Computed values

| Crystal | Space group | System | Method | Remark | Result |
|---|---|---|---|---|---|
| initially bare tetragonal SrTiO3(001), TiO2-ended, after replacing 5.0 O per nm² by 2 Br each | - | removal of one surface atom as SrBr2(g), 1.21 nm² cell | r²SCAN+rVV10 | not checked against measurements; a rebuilt layer, which a real surface needn't reach; an upper bound | energy cost of removal at the easiest site found, with any ligands abstracted from the surface 2.78 eV |
| hydrogen diffusion along the (11-21)[1-100] symmetric tilt grain boundary in hexagonal close-packed titanium | - | - | DFT (r2SCAN) | this method missed its lab check | relative stability of substitutional H (energy above the lowest-energy H state there) 1.44 eV; E(H_i) − E(most stable H state there) 0.00 eV |
| Sn in place of one Ti atom 4.6 Å below the Si/Ti-terminated C54-TiSi2(131) surface | - | axes a < b < c | rev-vdW-DF2 | - | Sn z-coordinate relative to the top atoms of the clean slab (positive towards vacuum) -4.48 Å; Sn displacement from the ideal lattice site 0.13 Å; shortest Sn–Si distance 2.73 Å; shortest Sn–Ti distance 3.17 Å; q_Bader(Sn) 0.17 e; largest host-lattice atomic displacement u_max 0.38 Å |
| gaseous ZrEtCl | - | name: chloro(ethyl)zirconium | G0W0@ωB97X-D3(BJ)//ωB97X-D3(BJ) | not checked against measurements; a ground state's spin is unsure | ionisation energy of occupied level 13, counted from the highest, degenerate levels grouped 36.8 eV |
| (0001)-oriented beta-Si3N4 with 6.0 OH plus 6.0 NH per nm² of surface | - | one impact of a neutral 25 eV Ar atom, incident along the normal, on a line that passes 1.51 Å from H 1.1 Å above the top and 0.44 Å from H 0.5 Å above the top, slab at 0 K, at the moment of the greatest force on the projectile | r²SCAN molecular dynamics | one trajectory, not a mean | force on the incident particle 20.3 eV/Å; distance between the projectile and the nearest N atom 1.78 Å; depth z of the projectile (z = 0 at the topmost host atom, z > 0 below) -1.24 Å; projectile kinetic energy Ek 10.76 eV |
| amorphous Ga-Zn oxide (Ga:Zn = 1:1) | - | O atom (neighbours Ga at 1.88 Å (which has 4 O), Ga at 1.89 Å (4 O), Zn at 1.99 Å (4 O); 2.38 Å from the defect) at an O vacancy holding one H (charge +1; as H on metal; the missing O was bonded to 2 Ga and 2 Zn; nearest metals Ga at 1.8 Å, Ga at 2.1 Å, Zn at 2.4 Å, Zn at 2.4 Å and Zn at 3.5 Å) | LAK on r²SCAN geometries | such values missed their lab check; a learned potential made the glass | ¹⁷O quadrupolar coupling constant C_Q 5.74 MHz; asymmetry ηQ of the quadrupole coupling tensor 0.24 |
| amorphous oxide with a metal composition of In:Ga:Zn = 4:1:1 | - | O atom (bonded to 4 In at 2.08 to 2.39 Å), no defects, quench #6 | r²SCAN with semicore states | such values missed their lab check; a learned potential made the glass; the sign means little, as η is near 1 | ¹⁷O quadrupolar coupling constant C_Q -3.16 MHz |
| amorphous oxide with a metal composition of In:Ga:Zn = 5:1:6 | - | O atom (of a hydroxyl; neighbours Zn at 2.01 Å (which has 4 O), In at 2.21 Å (6 O), In at 2.22 Å (6 O); H at 0.984 Å; 0.98 Å from the defect) at interstitial H (charge +1; as a hydroxyl; nearest metals Zn at 2.4 Å, Ga at 2.5 Å, In at 2.7 Å, In at 2.7 Å and In at 3.0 Å), 1 eV line broadening, absolute energy scale set by the measured peak of ZnO | r²SCAN with a full core hole | not checked against measurements; a learned potential made the glass; includes a lasting rearrangement of the glass | O K-edge XANES peak cross-section (only peak) 1.45 Mb |
| Ta | Im-3m | Ga on Ta's site at the 1/2⟨111⟩ screw dislocation, Burgers vector 1/2⟨111⟩, line along ⟨111⟩, one defect per 8.5 Å of line | DFT-PBEsol | - | distance between Ga and its closest neighboring atom in the bulk 2.84 Å; Löwdin atomic charge on Ga (bulk) -0.78 e |
| bare Ru(0001) | - | ordered monolayer of the sulfonic acid C6H6O3S (R-SO3H → RSO3* + ½ H2, R = phenyl), 4.54 molecules per nm², 2 per cell | r²SCAN+rVV10 on rev-vdW-DF2 geometries | this kind of calculation missed its lab check; such changes were mostly too negative | change in work function after coating (Δφ) -3.06 eV |
| two-layer GaSe in parallel orientation (lower layer AbbA, upper layer BccB) | - | under +4% biaxial strain, stacking listed bottom to top, anions in uppercase | rev-vdW-DF2 with spin-orbit coupling | not checked against measurements | calculated electronic band gap 0.59 eV |
| otherwise H-passivated (111) surface of Si | - | band of the symmetric Si-H stretch of SiH2 bonded to Cl and Si (one mode per cell) at the reacting site after the step SiH2Cl2(g) → SiH2Cl* + Cl* (at two neighbouring top atoms (bare Si and bare Si)), 1.2 nm² supercell | rev-vdW-DF2 | the product may have lower forms | d_avg of the bonds involved in the stretching mode 1.496 Å |
| aqueous equilibrium [Cu(C2H3O2)2]⁻ + C2H3O2⁻ ⇌ [Cu(C2H3O2)3]²⁻ | - | ligand, in any protonation state: acetate | DLPNO-CCSD(T)/CBS//B3LYP-D4 plus ωB97M-V/SMD solvation with no outer waters | the same calculation in ωB97M-V/SMD missed its lab check; the method's mean absolute error on like measurements is 9.5 log units | log₁₀ K_bind (25 °C) -7.4 |
| reaction H2* → 2 H* on Si-terminated tetragonal WSi2(112) precovered with 14.5 Si per nm² | - | 1.24 nm² surface supercell | harmonic transition-state theory on r²SCAN+rVV10//rev-vdW-DF2 | the same calculation in rev-vdW-DF2 missed its lab check on clean surfaces' barriers; the surface itself rearranges; the layer rearranges into a lower form than its reference; an adsorbed state may be short-lived; the search may have missed a lower arrangement of the layer | log10(kf/s⁻¹) at 200 °C 4.3; log10(kf/s⁻¹) at 300 °C 5.1; log10(kf/s⁻¹) at 400 °C 5.6 |
| (010) 180° domain wall in orthorhombic Pca21 Hf0.889Y0.056Nb0.056O2 | - | wall without reversal of the tetragonal pattern, polar layer facing polar layer, one random supercell of 216 sites | r²SCAN+rVV10 | not checked against measurements; a lower form on the path isn't counted | domain wall energy 355 mJ/m²; mean barrier to shift the flat wall by one step, oxygen-stays-in-tetrahedron path 87 mJ/m² |
| clean GaN(10-10) surface with one substitutional silicon atom at the nearest like top-layer site not directly bonded to the reacting site | - | reaction NH3(g) → NH2* + H* (dissociative adsorption; NH2 goes to the Ga atom and H to the N atom) at two bonded surface atoms (bare Ga and bare N), surface cell area 1.32 nm² | transition-state theory on HSE06-D3(BJ)//r²SCAN+rVV10 | r2SCAN+rVV10 missed its lab check on barriers; the adsorbed state is at another site | log10[k(700 °C)/s⁻¹], starting from the adsorbed state 8.2; log10[k(900 °C)/s⁻¹], starting from the adsorbed state 9.1; log10[k(1100 °C)/s⁻¹], starting from the adsorbed state 9.8 |
| amorphous oxide with a metal composition of In:Ga:Zn = 1:1:2 | - | O atom (bonded to 1 Ga and 2 Zn at 1.80 to 1.93 Å), no defects, quench #7 | LAK on r²SCAN geometries | such values missed their lab check; a learned potential made the glass | ¹⁷O quadrupolar coupling constant C_Q -4.21 MHz |
| amorphous gallium zinc oxide with an atomic Ga:Zn ratio of 1:5 | - | O atom (bonded to 1 Ga and 3 Zn at 1.88 to 2.08 Å) (the lower in coupling of 2 such), no defects, quench #5 | r²SCAN with semicore states | such values missed their lab check; a learned potential made the glass | ¹⁷O quadrupolar coupling constant C_Q -2.42 MHz |
| amorphous In-Zn oxide (In:Zn = 1:5) | - | O atom (neighbours Zn at 2.01 Å (which has 4 O), Zn at 2.01 Å (4 O), In at 2.16 Å (5 O), In at 2.27 Å (6 O)), defect-free, quenched sample 1, 1 eV broadening, energy scale calibrated to ZnO's measured peak | r²SCAN with half a core hole | such values missed their lab check; a learned potential made the glass | X-ray absorption onset E_onset at the O K edge (0.25 Mb criterion) 531.46 eV; O K-edge XAS intensity-weighted average energy (IWAE, 528–548 eV) 538.42 eV; O K-edge XAS peak position (1st of 2 peaks) 533.8 eV; position of the 2nd of 2 oxygen K-edge absorption peaks 537.7 eV |
| reaction Mo(CH2CHCH2)Cp(CO)2* → Mo(cyclo[CCHCHCHCH])(CH2CHCH2)(CO)2* + H* on Mo(110) precovered with 9.1 CO per nm² | - | 1.75 nm² surface supercell | r²SCAN+rVV10//rev-vdW-DF2 | the same calculation in rev-vdW-DF2 missed its lab check on clean surfaces' barriers; the barrier may be far too high, as the path may not begin at the reactant's lowest pose; any barrier to entering the layer is left out | TS energy vs. gas-phase reactant -1.13 eV |
| amorphous In-Ga-Zn oxide (In:Ga:Zn = 3:2:1) | - | O atom (bonded to 3 In; 2.94 Å from the defect) at an O vacancy holding two H (charge +2; as one H on metal and a hydroxyl; the missing O was bonded to 2 In and 2 Ga; nearest metals Ga at 1.7 Å, In at 2.3 Å, In at 2.4 Å, Ga at 2.6 Å and In at 3.5 Å) | DFT (r2SCAN) | not checked against measurements; a learned potential made the glass; without the cell's charged background, about 0.2 eV higher per unit of positive charge; with the core hole its sign may differ | initial-state oxygen 1s core-electron binding energy minus its mean value in the film without defects -0.01 eV; initial-state O 1s core-level binding energy shift relative to the same atom in the defect-free structure 0.20 eV |
| 2H-molybdenum(IV) telluride | - | H interstitial defect | r²SCAN+rVV10 with HSE06 band edges | - | maximum stable charge state 1 e; lowest stable charge state 0.00 e |
| reaction Al(N(CH3)2)3* → Al(N(CH3)2)2* + N(CH3)2* on Al-terminated RuAl(100) precovered with 14.9 Al per nm² | - | 1.61 nm² surface supercell | harmonic transition-state theory on r²SCAN+rVV10//rev-vdW-DF2 | the same calculation in rev-vdW-DF2 missed its lab check on clean surfaces' barriers; the surface itself rearranges; the layer is metastable; may be too fast, as any rise to the separated fragments isn't counted | log10(kf/s⁻¹) at 200 °C 4.6; log10(kf/s⁻¹) at 300 °C 6.1; log10(kf/s⁻¹) at 400 °C 7.2 |
| HfSiO4 (hafnium(IV) silicate) | I41/amd, #141 | Si–Si defect pair (Si_Hf–Si_Hf), most stable geometry for each charge state | hybrid DFT (HSE06) | it may have changed its form; not checked against measurements | thermodynamic transition level ε(0/-2) relative to the valence band maximum under -2% biaxial strain in the (001) plane 4.401 eV |